compound & symmetry & case & theory & remark & result \\
\hline
ordered PbS0.6Te0.4 & R-3m, no. 166 & - & SOGGA & doubtful: it includes the strain energy of another functional's geometry & formation energy -0.42 eV/atom \\
ordered Si0.5Ge0.125Sn0.375 & P3m1, no. 156 & In(Sn) (site 1 of 3), 16.7% In & DFT-HSE06 & - & density of states within about 0.4 eV of the Fermi energy 0.128 states/eV per atom \\
Sr2LaAg6 & P6/mmm & - & DFT-HSE06 & - & computed bandgap energy 0.00 eV \\
Pt8Te & I4/mmm, no. 139 & (001) surface, 5.9 Å film & DFT-r2SCAN & - & computed bandgap energy 0.00 eV \\
Y5InAl2 & Fmmm & - & HSEsol & - & density of states within about 0.4 eV of the Fermi energy 0.698 states/eV per atom \\
ZnIn8 & - & (100) thin film, about 10 Å thick ({110} on the underlying cubic axes), with Hg for the outermost In & DFT-r2SCAN & - & density of states within about 0.2 eV of the Fermi energy 0.339 states/eV per atom \\
Ba4Mg5La & P4/mmm, no. 123 & (110) surface, 11.8 Å film & DFT-HSE06 & doubtful & density of states within about 0.2 eV of the Fermi energy 0.974 states/eV per atom \\
Zr5MnSb3 & P6_3/mcm, no. 193 & - & r²SCAN+rVV10 & - & density of states within about 0.4 eV of the Fermi energy 0.670 states/eV per atom; near-EF spin polarization -8.12 %; maximum site-projected spin moment 3.502 Bohr magnetons \\
V6CrGa & Pm-3, no. 200 & In(Ga), 1 in 4 & DFT-PBEsol & - & density of states within about 0.4 eV of the Fermi energy 1.059 states/eV per atom \\
ordered In0.5Al0.5P0.5Sb0.5 & P3m1, no. 156 & (11-20) surface, 4.2 Å film & HSE06@PBE & - & computed smallest valence-to-conduction band gap at the same k-point 2.506 eV \\
TiNi5As & P4/mmm & neutral Ti vacancy, 28-atom cell & PBEsol+DMFT & - & largest long-lived d-shell local moment in the paramagnetic state 0.062 Bohr magnetons; max. d-shell μ_inst 1.604 Bohr magnetons \\
Co4PtNi4 & I4/mmm & (110) surface, 5.3 Å film & PET-OMat-S (machine-learned potential) & - & E_surf 2.68 J/m^2 \\
PdCd & - & (110) thin film, about 11 Å thick & DFT-r2SCAN & - & density of states within about 0.2 eV of the Fermi energy 0.401 states/eV per atom \\
MgTaPt2 & - & (110) thin film, about 12 Å thick & DFT-PBEsol & - & lattice parameter a 4.044 angstrom; b 7.658 angstrom; average nearest-neighbor distance 2.748 angstrom; out-of-plane distance between the outermost atoms 10.88 angstrom \\
Y4PdNi & C2/c, no. 15 & - & AM05 & doubtful: it includes the strain energy of another functional's geometry & formation energy -0.34 eV/atom \\
Zr6AuSn & Pm-3, no. 200 & neutral V(Zr), 32-atom cell & DFT-PBEsol & - & density of states within about 0.4 eV of the Fermi energy 0.966 states/eV per atom \\